We ran HSE06 on Ca2 Ni1 O6 Ru1(001) (space group C2/m) (top layer O, then Ca, from the bulk band edges) and found that its E$_{vac}$ − E$_{VBM}$ is 5.5 eV.
When a configurationally random alloy of Ga$_x$Mo$_{1-x}$N (x = 0.875) (space group P6$_3$mc) is calculated with r2SCAN, the mean Ga–N NN distance is 1.95 Å and the mean Mo–N NN distance is 2.10 Å.
When Li16 N8 O1 Ta2(10$\bar{1}$4) (space group R$\bar{3}$) (top layer Li$_2$N, then Li) is calculated with r2SCAN, the occupied surface-state level above the bulk VBM is 0.44 eV, the unoccupied surface-state depth (E$_c$ − E$_{ss}$) is 1.46 eV and the directionally averaged tensile surface stress is -0.3 N/m.
When an O self-interstitial in O4 Y2 Zn1 (space group C2/m) is calculated with HSE06, the (2+/0) charge transition level above the VBM is 0.56 eV, the (2+/0) charge transition level below the CBM is 4.07 eV, the (0/2-) charge transition level above the VBM is 1.28 eV and the (0/2-) charge transition level below the CBM is 3.35 eV.
When an O vacancy in Cd1 K2 O6 Se2 (space group R$\bar{3}$m) is calculated with HSE06, the (+/0) charge transition level above the VBM is 2.26 eV and the (+/0) charge transition level below the CBM is 3.21 eV.
We ran r²SCAN with HSE06 band edges on substitutional La on the Ca site in calcium zinc oxysulfide (space group P6$_3$mc) (remark: further charges may be stable) and found that its (+/-) charge transition level above the VBM is 3.94 eV and its (+/-) charge transition level below the CBM is 0.10 eV.
We ran r2SCAN on Mo1 Ni4(101) (space group I4/m) (top layer Ni, then Ni and Mo) and found that its outward displacement of the outermost Ni atoms relative to the slab centre is -0.13 Å.
When the (010) surface of Ba2Ir2InSn3 (space group Cm) (ending in Ba2Ir2InSn3 over Ba2Ir2InSn3) is calculated with r2SCAN, the WF is 3.7 eV.
When the (110) surface of CuHg2AlTe4 (space group Pmn21) (ending in CuTe over HgTe, from the bulk band edges) is calculated with r²SCAN+rVV10, the EA is 4.4 eV.
We ran r²SCAN with HSE06 band edges on a Sn vacancy in Ca1 Sn1 Sr1 (space group Pnma) (remark: further charges may be stable) and found that its (2+/+) charge transition level above the VBM is 0.39 eV and its (2+/+) charge transition level below the CBM is 0.28 eV.
We ran r²SCAN+U on F11 Mn1 Na1 Zr2(100) (space group C2/m) (top layer a half layer of F, then F) and found that its directionally averaged tensile surface stress is 0.3 N/m.
When substitutional Li on the Mg site in Cd3 Mg1 Se4 (space group P$\bar{4}$3m) is calculated with r²SCAN+rVV10 with HSE06 band edges (remark: further charges may be stable), the no. of unpaired e⁻ (charge 0) is 1 and the no. of unpaired e⁻ (charge -1) is 0.00.
We ran r2SCAN on a configurationally random alloy of (Ta$_x$Nb$_{1-x}$)$_2$O$_5$ (x = 0.75) (space group C2/c) and found that its ΔE$_f$ is -3.0 eV per atom.
We ran r²SCAN+U on sodium iron carbonophosphate(001) (space group P2$_1$/m) (top layer NaO, then C and O) and found that its unoccupied surface-state depth (E$_c$ − E$_{ss}$) is 1.00 eV and its directionally averaged tensile surface stress is 0.6 N/m.
When a Hg self-interstitial in Be1 Hg1 Se2 (space group I$\bar{4}$2d) is calculated with r²SCAN with HSE06 band edges (remark: further charges may be stable), the (2+/0) charge transition level above the VBM is 1.51 eV and the (2+/0) charge transition level below the CBM is 0.35 eV.
When F on O's site in C28H20Br2HgN8O2 (space group P-1) is calculated with DD-RSH-CAM (remark: further charges may be stable), the (+/0) charge transition level above the VBM is 1.42 eV and the (+/0) charge transition level below the CBM is 2.20 eV.